Relaxed structures from a DFT study of atomic I adsorbed on Ni/Si-terminated NiSi(111) precovered with 6.0 I per nm²

They can include metastable forms and reference structures, such as a clean host or a free molecule. Learned potentials proposed many of the starting structures, and made any amorphous part.

A slab (I8Ni42Si48), relaxed in rev-vdW-DF2 with the first 51 atoms held:
98
Lattice="12.2077 0 0 -3.6401 9.4845 0 0 0 25" pbc="T T F"
Si 10.925 0.632 6
Si 5.643 3.794 6
Si 0.36 6.955 6
Ni 10.224 2.833 6.214
Ni 4.942 5.995 6.214
Ni -0.341 9.156 6.214
Si 5.426 0.475 6.349
Si 0.144 3.637 6.349
Si 7.069 6.798 6.349
Si 1.746 1.488 6.425
Si 8.671 4.65 6.425
Si 3.389 7.811 6.425
Ni 3.874 2.291 6.56
Ni -1.409 5.453 6.56
Ni 5.516 8.614 6.56
Si 8.455 1.331 6.774
Si 3.172 4.492 6.774
Si -2.11 7.654 6.774
Ni 6.365 2.25 7.511
Ni 1.083 5.412 7.511
Ni 8.008 8.573 7.511
Ni -0.119 1.743 7.78
Ni 6.806 4.905 7.78
Ni 1.523 8.066 7.78
Si 9.998 2.662 8.517
Si 4.716 5.824 8.517
Si -0.567 8.985 8.517
Ni 2.372 1.702 8.731
Ni 9.297 4.863 8.731
Ni 4.015 8.025 8.731
Si 6.102 0.357 8.942
Si 4.499 2.505 8.866
Si 0.82 3.518 8.942
Si -0.783 5.667 8.866
Si 7.745 6.68 8.942
Si 6.142 8.828 8.866
Ni 8.229 1.16 9.077
Ni 2.947 4.321 9.077
Ni -2.336 7.483 9.077
Si 0.603 0.2 9.291
Si 7.528 3.361 9.291
Si 2.246 6.522 9.291
Ni 10.721 1.119 10.028
Ni 5.438 4.28 10.028
Ni 0.156 7.441 10.028
Ni 4.236 0.612 10.296
Ni -1.046 3.773 10.296
Ni 5.879 6.934 10.296
Si 2.147 1.531 11.033
Si 9.072 4.692 11.033
Si 3.789 7.854 11.033
Ni 6.725 0.593 11.192
Ni 1.439 3.733 11.275
Ni 8.325 6.893 11.265
Si 8.867 1.368 11.422
Si 5.152 2.394 11.426
Si 3.577 4.566 11.389
Si -0.115 5.554 11.388
Si -1.721 7.707 11.386
Ni 0.392 0.003 11.537
Si 6.809 8.711 11.466
Ni 7.315 3.143 11.557
Ni 2.021 6.364 11.633
Si -0.364 2.244 11.85
Si 6.533 5.359 11.816
Si 1.379 8.574 11.766
Ni -0.76 9.479 12.623
Ni 9.716 3.137 12.72
Ni -2.008 5.787 12.745
Ni 4.464 6.331 12.683
Ni 3.277 2.608 12.849
Ni 4.937 8.963 12.846
Si 6.552 0.293 13.542
Ni 5.754 2.538 13.603
Si 1.26 3.508 13.639
Ni 0.41 5.63 13.615
Si 8.152 6.478 13.589
Ni 7.577 8.85 13.639
Si 1.017 0.663 13.675
Si -0.955 7.471 13.844
Si 7.826 3.518 13.887
Si 9.61 1.115 14.015
Si 4.143 4.352 14.011
Si 2.534 6.165 14.032
Ni 1.2 8.158 13.96
Ni 6.322 5.152 14.099
Ni -0.575 2.124 14.177
Si 4.231 0.957 14.281
Si 5.847 7.445 14.307
Si -1.305 4.338 14.38
I -2.69 8.333 15.699
I 8.131 1.894 16.132
I 2.111 7.318 16.338
I 5.276 4.474 16.412
I 3.721 1.084 16.737
I -0.169 2.033 16.709
I 10.176 5.083 16.708
I 5.913 8.073 16.781

A slab (I8Ni42Si48), relaxed in rev-vdW-DF2 with the first 51 atoms held:
98
Lattice="12.2077 0 0 -3.6401 9.4845 0 0 0 25" pbc="T T F"
Si 10.925 0.632 6
Si 5.643 3.794 6
Si 0.36 6.955 6
Ni 10.224 2.833 6.214
Ni 4.942 5.995 6.214
Ni -0.341 9.156 6.214
Si 5.426 0.475 6.349
Si 0.144 3.637 6.349
Si 7.069 6.798 6.349
Si 1.746 1.488 6.425
Si 8.671 4.65 6.425
Si 3.389 7.811 6.425
Ni 3.874 2.291 6.56
Ni -1.409 5.453 6.56
Ni 5.516 8.614 6.56
Si 8.455 1.331 6.774
Si 3.172 4.492 6.774
Si -2.11 7.654 6.774
Ni 6.365 2.25 7.511
Ni 1.083 5.412 7.511
Ni 8.008 8.573 7.511
Ni -0.119 1.743 7.78
Ni 6.806 4.905 7.78
Ni 1.523 8.066 7.78
Si 9.998 2.662 8.517
Si 4.716 5.824 8.517
Si -0.567 8.985 8.517
Ni 2.372 1.702 8.731
Ni 9.297 4.863 8.731
Ni 4.015 8.025 8.731
Si 6.102 0.357 8.942
Si 4.499 2.505 8.866
Si 0.82 3.518 8.942
Si -0.783 5.667 8.866
Si 7.745 6.68 8.942
Si 6.142 8.828 8.866
Ni 8.229 1.16 9.077
Ni 2.947 4.321 9.077
Ni -2.336 7.483 9.077
Si 0.603 0.2 9.291
Si 7.528 3.361 9.291
Si 2.246 6.522 9.291
Ni 10.721 1.119 10.028
Ni 5.438 4.28 10.028
Ni 0.156 7.441 10.028
Ni 4.236 0.612 10.296
Ni -1.046 3.773 10.296
Ni 5.879 6.934 10.296
Si 2.147 1.531 11.033
Si 9.072 4.692 11.033
Si 3.789 7.854 11.033
Ni 1.406 3.727 11.246
Ni 8.372 6.915 11.189
Ni 6.721 0.575 11.279
Si 8.861 1.404 11.393
Si 5.162 2.394 11.389
Si 3.565 4.546 11.39
Si -0.12 5.548 11.438
Si -1.697 7.707 11.414
Si 6.797 8.716 11.429
Ni 2.038 6.322 11.541
Ni 7.303 3.204 11.629
Ni -3.252 9.471 11.555
Si -0.379 2.208 11.82
Si 6.652 5.412 11.765
Si 1.291 8.564 11.854
Ni 4.5 6.316 12.646
Ni 9.745 3.173 12.674
Ni -0.841 9.473 12.714
Ni 3.269 2.638 12.757
Ni -1.993 5.817 12.822
Ni 4.922 8.94 12.848
Si 8.191 6.617 13.533
Si 6.536 0.322 13.643
Ni 5.699 2.46 13.606
Si 1.227 3.393 13.593
Ni 0.57 5.738 13.598
Ni 7.406 8.876 13.6
Si 2.62 6.871 13.757
Si 0.91 0.417 13.862
Si 4.338 4.3 13.869
Si 9.434 1.196 14.019
Si 7.817 2.998 14.031
Ni 6.491 4.998 13.955
Si -0.984 7.469 14.004
Ni -0.606 2.021 14.093
Ni 1.074 8.415 14.173
Si -1.088 4.3 14.296
Si 5.878 7.295 14.276
Si 3.999 1.163 14.375
I 2.821 5.173 15.849
I -2.48 8.237 16.099
I 7.41 4.179 16.33
I 10.578 1.402 16.422
I 3.239 1.871 16.703
I -0.951 4.99 16.743
I 1.504 8.334 16.704
I 5.497 7.493 16.752

A slab (I8Ni42Si48), relaxed in rev-vdW-DF2 with the first 51 atoms held:
98
Lattice="12.2077 0 0 -3.6401 9.4845 0 0 0 25" pbc="T T F"
Si 10.925 0.632 6
Si 5.643 3.794 6
Si 0.36 6.955 6
Ni 10.224 2.833 6.214
Ni 4.942 5.995 6.214
Ni -0.341 9.156 6.214
Si 5.426 0.475 6.349
Si 0.144 3.637 6.349
Si 7.069 6.798 6.349
Si 1.746 1.488 6.425
Si 8.671 4.65 6.425
Si 3.389 7.811 6.425
Ni 3.874 2.291 6.56
Ni -1.409 5.453 6.56
Ni 5.516 8.614 6.56
Si 8.455 1.331 6.774
Si 3.172 4.492 6.774
Si -2.11 7.654 6.774
Ni 6.365 2.25 7.511
Ni 1.083 5.412 7.511
Ni 8.008 8.573 7.511
Ni -0.119 1.743 7.78
Ni 6.806 4.905 7.78
Ni 1.523 8.066 7.78
Si 9.998 2.662 8.517
Si 4.716 5.824 8.517
Si -0.567 8.985 8.517
Ni 2.372 1.702 8.731
Ni 9.297 4.863 8.731
Ni 4.015 8.025 8.731
Si 6.102 0.357 8.942
Si 4.499 2.505 8.866
Si 0.82 3.518 8.942
Si -0.783 5.667 8.866
Si 7.745 6.68 8.942
Si 6.142 8.828 8.866
Ni 8.229 1.16 9.077
Ni 2.947 4.321 9.077
Ni -2.336 7.483 9.077
Si 0.603 0.2 9.291
Si 7.528 3.361 9.291
Si 2.246 6.522 9.291
Ni 10.721 1.119 10.028
Ni 5.438 4.28 10.028
Ni 0.156 7.441 10.028
Ni 4.236 0.612 10.296
Ni -1.046 3.773 10.296
Ni 5.879 6.934 10.296
Si 2.147 1.531 11.033
Si 9.072 4.692 11.033
Si 3.789 7.854 11.033
Ni 6.725 0.593 11.192
Ni 1.439 3.733 11.275
Ni 8.325 6.893 11.265
Si 8.867 1.368 11.422
Si 5.152 2.394 11.426
Si 3.577 4.566 11.389
Si -0.115 5.554 11.388
Si -1.721 7.707 11.386
Ni 0.392 0.003 11.537
Si 6.809 8.711 11.466
Ni 7.315 3.143 11.557
Ni 2.021 6.364 11.633
Si -0.364 2.244 11.85
Si 6.533 5.359 11.816
Si 1.379 8.574 11.766
Ni -0.76 9.479 12.623
Ni 9.716 3.137 12.72
Ni -2.008 5.787 12.745
Ni 4.464 6.331 12.683
Ni 3.277 2.608 12.849
Ni 4.937 8.963 12.846
Si 6.552 0.293 13.542
Ni 5.754 2.538 13.603
Si 1.26 3.507 13.639
Ni 0.41 5.63 13.615
Si 8.152 6.478 13.589
Ni 7.577 8.85 13.639
Si 1.017 0.662 13.675
Si -0.955 7.471 13.844
Si 7.826 3.518 13.887
Si 9.61 1.115 14.015
Si 4.143 4.352 14.011
Si 2.534 6.165 14.032
Ni 1.2 8.158 13.96
Ni 6.322 5.152 14.099
Ni -0.574 2.124 14.177
Si 4.231 0.957 14.281
Si 5.847 7.445 14.307
Si -1.305 4.338 14.379
I -2.69 8.333 15.699
I 8.131 1.894 16.132
I 2.111 7.318 16.338
I 5.276 4.474 16.412
I 3.721 1.085 16.737
I -0.169 2.033 16.709
I 10.176 5.082 16.708
I 5.913 8.072 16.781

A slab (I8Ni42Si48), relaxed in rev-vdW-DF2 with the first 51 atoms held:
98
Lattice="12.2077 0 0 -3.6401 9.4845 0 0 0 25" pbc="T T F"
Si 10.925 0.632 6
Si 5.643 3.794 6
Si 0.36 6.955 6
Ni 10.224 2.833 6.214
Ni 4.942 5.995 6.214
Ni -0.341 9.156 6.214
Si 5.426 0.475 6.349
Si 0.144 3.637 6.349
Si 7.069 6.798 6.349
Si 1.746 1.488 6.425
Si 8.671 4.65 6.425
Si 3.389 7.811 6.425
Ni 3.874 2.291 6.56
Ni -1.409 5.453 6.56
Ni 5.516 8.614 6.56
Si 8.455 1.331 6.774
Si 3.172 4.492 6.774
Si -2.11 7.654 6.774
Ni 6.365 2.25 7.511
Ni 1.083 5.412 7.511
Ni 8.008 8.573 7.511
Ni -0.119 1.743 7.78
Ni 6.806 4.905 7.78
Ni 1.523 8.066 7.78
Si 9.998 2.662 8.517
Si 4.716 5.824 8.517
Si -0.567 8.985 8.517
Ni 2.372 1.702 8.731
Ni 9.297 4.863 8.731
Ni 4.015 8.025 8.731
Si 6.102 0.357 8.942
Si 4.499 2.505 8.866
Si 0.82 3.518 8.942
Si -0.783 5.667 8.866
Si 7.745 6.68 8.942
Si 6.142 8.828 8.866
Ni 8.229 1.16 9.077
Ni 2.947 4.321 9.077
Ni -2.336 7.483 9.077
Si 0.603 0.2 9.291
Si 7.528 3.361 9.291
Si 2.246 6.522 9.291
Ni 10.721 1.119 10.028
Ni 5.438 4.28 10.028
Ni 0.156 7.441 10.028
Ni 4.236 0.612 10.296
Ni -1.046 3.773 10.296
Ni 5.879 6.934 10.296
Si 2.147 1.531 11.033
Si 9.072 4.692 11.033
Si 3.789 7.854 11.033
Ni 6.689 0.566 11.248
Ni 1.446 3.753 11.189
Ni 8.363 6.898 11.278
Si 8.847 1.385 11.39
Si 5.162 2.386 11.439
Si 3.586 4.544 11.414
Si -0.129 5.554 11.429
Si -1.705 7.727 11.393
Si 6.805 8.717 11.389
Ni 7.32 3.161 11.541
Ni 0.378 0.042 11.629
Ni 2.031 6.309 11.556
Si -0.273 2.25 11.765
Si 1.263 8.531 11.819
Si 6.572 5.403 11.854
Ni 9.784 3.155 12.644
Ni 2.82 0.011 12.675
Ni 4.441 6.311 12.714
Ni 3.29 2.655 12.823
Ni -2.003 5.778 12.848
Ni 4.912 8.961 12.756
Si 1.266 3.455 13.533
Si 6.509 0.226 13.592
Ni 5.857 2.572 13.601
Ni 0.481 5.713 13.6
Si 8.179 6.648 13.642
Ni 7.341 8.785 13.607
Si 7.905 3.72 13.75
Si 9.62 1.14 13.867
Si 2.552 6.735 13.864
Ni -0.435 1.837 13.956
Si 4.301 4.306 14.004
Si -1.132 7.519 14.019
Si -2.748 9.322 14.031
Ni 1.037 8.342 14.093
Ni 6.355 5.258 14.174
Si 4.195 1.137 14.297
Si -1.048 4.133 14.276
Si 5.638 7.489 14.376
I 8.089 2.015 15.838
I 2.805 5.071 16.1
I 0.483 1.016 16.331
I 0.013 7.717 16.421
I 4.328 1.822 16.746
I 6.785 5.177 16.705
I 4.876 8.197 16.702
I -1.436 4.325 16.751

A slab (I8Ni42Si48), relaxed in rev-vdW-DF2 with the first 51 atoms held:
98
Lattice="12.2077 0 0 -3.6401 9.4845 0 0 0 25" pbc="T T F"
Si 10.925 0.632 6
Si 5.643 3.794 6
Si 0.36 6.955 6
Ni 10.224 2.833 6.214
Ni 4.942 5.995 6.214
Ni -0.341 9.156 6.214
Si 5.426 0.475 6.349
Si 0.144 3.637 6.349
Si 7.069 6.798 6.349
Si 1.746 1.488 6.425
Si 8.671 4.65 6.425
Si 3.389 7.811 6.425
Ni 3.874 2.291 6.56
Ni -1.409 5.453 6.56
Ni 5.516 8.614 6.56
Si 8.455 1.331 6.774
Si 3.172 4.492 6.774
Si -2.11 7.654 6.774
Ni 6.365 2.25 7.511
Ni 1.083 5.412 7.511
Ni 8.008 8.573 7.511
Ni -0.119 1.743 7.78
Ni 6.806 4.905 7.78
Ni 1.523 8.066 7.78
Si 9.998 2.662 8.517
Si 4.716 5.824 8.517
Si -0.567 8.985 8.517
Ni 2.372 1.702 8.731
Ni 9.297 4.863 8.731
Ni 4.015 8.025 8.731
Si 6.102 0.357 8.942
Si 4.499 2.505 8.866
Si 0.82 3.518 8.942
Si -0.783 5.667 8.866
Si 7.745 6.68 8.942
Si 6.142 8.828 8.866
Ni 8.229 1.16 9.077
Ni 2.947 4.321 9.077
Ni -2.336 7.483 9.077
Si 0.603 0.2 9.291
Si 7.528 3.361 9.291
Si 2.246 6.522 9.291
Ni 10.721 1.119 10.028
Ni 5.438 4.28 10.028
Ni 0.156 7.441 10.028
Ni 4.236 0.612 10.296
Ni -1.046 3.773 10.296
Ni 5.879 6.934 10.296
Si 2.147 1.531 11.033
Si 9.072 4.692 11.033
Si 3.789 7.854 11.033
Ni 1.442 3.754 11.192
Ni 6.683 0.57 11.266
Ni 8.364 6.895 11.275
Si 8.844 1.384 11.386
Si 3.585 4.529 11.422
Si -0.131 5.555 11.426
Si -1.706 7.728 11.389
Si 6.81 8.716 11.388
Si 5.167 2.388 11.466
Ni 7.318 3.164 11.537
Ni 0.378 0.041 11.632
Ni 2.033 6.304 11.557
Si -0.264 2.251 11.766
Si 6.561 5.405 11.85
Si 1.25 8.521 11.816
Ni 9.806 3.156 12.623
Ni 2.822 0.008 12.683
Ni 4.433 6.298 12.72
Ni 4.917 8.948 12.745
Ni 3.294 2.64 12.846
Ni -2.006 5.769 12.849
Si 1.269 3.454 13.543
Si 6.509 0.155 13.589
Ni 5.935 2.526 13.639
Ni 0.471 5.699 13.603
Si 8.185 6.669 13.639
Ni 7.335 8.791 13.615
Si 7.942 3.824 13.675
Si 9.611 1.148 13.844
Si 2.543 6.679 13.887
Ni -0.442 1.835 13.96
Si 4.328 4.276 14.015
Si -1.14 7.513 14.011
Si -2.748 9.327 14.032
Ni 1.04 8.313 14.099
Ni 6.351 5.286 14.177
Si 4.204 1.122 14.307
Si -1.052 4.119 14.281
Si 5.62 7.499 14.38
I 7.874 2.009 15.698
I 2.848 5.056 16.132
I 0.469 0.995 16.338
I -0.007 7.635 16.412
I -1.562 4.246 16.737
I 6.755 5.194 16.709
I 4.895 8.245 16.708
I 4.27 1.75 16.781

A slab (I7Ni42Si48), relaxed in rev-vdW-DF2 with the first 51 atoms held:
97
Lattice="12.2077 0 0 -3.6401 9.4845 0 0 0 25" pbc="T T F"
Si 10.925 0.632 6
Si 5.643 3.794 6
Si 0.36 6.955 6
Ni 10.224 2.833 6.214
Ni 4.942 5.995 6.214
Ni -0.341 9.156 6.214
Si 5.426 0.475 6.349
Si 0.144 3.637 6.349
Si 7.069 6.798 6.349
Si 1.746 1.488 6.425
Si 8.671 4.65 6.425
Si 3.389 7.811 6.425
Ni 3.874 2.291 6.56
Ni -1.409 5.453 6.56
Ni 5.516 8.614 6.56
Si 8.455 1.331 6.774
Si 3.172 4.492 6.774
Si -2.11 7.654 6.774
Ni 6.365 2.25 7.511
Ni 1.083 5.412 7.511
Ni 8.008 8.573 7.511
Ni -0.119 1.743 7.78
Ni 6.806 4.905 7.78
Ni 1.523 8.066 7.78
Si 9.998 2.662 8.517
Si 4.716 5.824 8.517
Si -0.567 8.985 8.517
Ni 2.372 1.702 8.731
Ni 9.297 4.863 8.731
Ni 4.015 8.025 8.731
Si 6.102 0.357 8.942
Si 4.499 2.505 8.866
Si 0.82 3.518 8.942
Si -0.783 5.667 8.866
Si 7.745 6.68 8.942
Si 6.142 8.828 8.866
Ni 8.229 1.16 9.077
Ni 2.947 4.321 9.077
Ni -2.336 7.483 9.077
Si 0.603 0.2 9.291
Si 7.528 3.361 9.291
Si 2.246 6.522 9.291
Ni 10.721 1.119 10.028
Ni 5.438 4.28 10.028
Ni 0.156 7.441 10.028
Ni 4.236 0.612 10.296
Ni -1.046 3.773 10.296
Ni 5.879 6.934 10.296
Si 2.147 1.531 11.033
Si 9.072 4.692 11.033
Si 3.789 7.854 11.033
Ni 6.729 0.567 11.207
Ni 1.436 3.735 11.2
Si 3.571 4.512 11.348
Ni 8.317 6.896 11.342
Si 8.867 1.368 11.417
Si -1.725 7.688 11.387
Si 5.164 2.374 11.48
Si -0.122 5.548 11.455
Si 6.796 8.712 11.488
Ni 0.369 0.017 11.648
Ni 7.296 3.142 11.558
Ni 2.022 6.312 11.553
Si -0.303 2.235 11.775
Si 6.555 5.354 11.793
Si 1.344 8.543 11.789
Ni 4.426 6.297 12.549
Ni 2.861 0 12.551
Ni 9.747 3.108 12.718
Ni 3.262 2.651 12.824
Ni -2.02 5.782 12.813
Ni 4.948 8.985 12.857
Si 6.563 0.312 13.576
Si 1.25 3.576 13.556
Ni 5.749 2.571 13.729
Ni 0.436 5.75 13.681
Si 8.155 6.41 13.738
Si 7.852 3.499 13.828
Ni 7.395 8.737 13.79
Si 1.002 0.024 13.961
Ni -0.454 1.933 13.977
Si 3.991 4.452 13.957
Ni 6.252 5.093 14.021
Si 2.561 6.483 13.994
Si -1.103 7.565 13.953
Ni 1.105 8.252 13.995
Si 4.183 1.003 14.148
Si 9.6 1.142 14.114
Si -1.134 4.21 14.286
Si 5.573 7.305 14.271
I 0.902 1.742 16.181
I 5.416 3.875 16.217
I 7.983 7.773 16.215
I 4.094 7.399 16.444
I 8.757 1.572 16.499
I 0.628 9.337 16.478
I -1.372 4.886 16.701
